Simulation summary

LuLaO3 (space group P3m1) was studied in PBE+D3 (remark: doubtful: it includes the strain energy of another functional's geometry), where its E_form equals -3.41 eV per atom.
wurtzite MgSe (space group P6_3mc) was studied in r²SCAN+D3(BJ) (remark: doubtful: it includes the strain energy of another functional's geometry), where its E_form equals -1.47 eV per atom. In the lab, MgSe (phase not stated) shows a formation enthalpy of -65.2 kcal/mol (298 K).
Within LDA, a 2D sheet of BiSbSTe2 (space group R3m) (1 layer) (remark: doubtful: it includes the strain energy of another functional's geometry) is found to have an E_form of -0.15 eV per atom.
Al3B2P2As3 (space group R3m) was studied in PBE, where its E_form equals -0.19 eV per atom.
Within MS2, a 2D sheet of CuAgF4 (space group P2_1/c) (1 layer) (remark: doubtful: it includes the strain energy of another functional's geometry) is found to have an E_form of -1.11 eV per atom.
ordered K0.5Na2.5Sb (space group P3m1) was studied in LDA, where its E_form equals -0.45 eV per atom.
Within PBEsol, ordered Ta0.5Nb0.5Ru (space group P4/mmm) is found to have an E_form of -0.26 eV per atom.
Within MS2, CsRbTeSe4 (space group Cm) (remark: doubtful: it includes the strain energy of another functional's geometry) is found to have an E_form of -0.70 eV per atom.
Within MACE-MPA-0 (machine-learned potential), YNaO2 (space group R-3m) is found to have an E_form of -2.92 eV per atom.
Within LDA, MoNbS3Se (space group Cm) (remark: doubtful: it includes the strain energy of another functional's geometry) is found to have an E_form of -1.09 eV per atom.
A 2D sheet of SnTaTe4 (space group P2/m) (1 layer) was studied in revPBE (remark: doubtful: it includes the strain energy of another functional's geometry), where its E_form equals -0.19 eV per atom.
ordered WGe0.5Si1.5 (space group Cmmm) was studied in PBEsol, where its E_form equals -0.32 eV per atom.